DFT results

Crystal	Symmetry	Case	Method	Remark	γ_surf [J/m2]
epsilon-Cu3Sn	Pmmn	(100)-oriented surface, t_film = 8.5 Å	GGA-PBEsol	-	1.08
TiGeO4	Cmmm	(010) surface, 9.6 Å film	DFT-LDA	doubtful: it includes the strain energy of another functional's geometry	1.44
hexagonal TaNb2P3	P-6m2	(11-20)-oriented surface, t_film = 10.0 Å	GGA-PBE	-	2.40
FeAl	Pm-3m	(110) surface, 6.2 Å film	CHGNet 0.3.0 (machine-learned potential)	-	1.32